{"compound": "AuInO3", "space_group": "No. 15", "system": "-3% biaxial strain parallel to (010)", "method": "PBE", "strain energy Es [meV/atom]": 16.46, "mean in-plane stress σ∥ (positive = tensile) [GPa]": -6.095}
{"compound": "hexagonal-diamond germanium", "space_group": "No. 194", "method": "Tersoff (force field)", "lowest zone-center optical phonon frequency (negative if imaginary) [1/cm]": 110.9}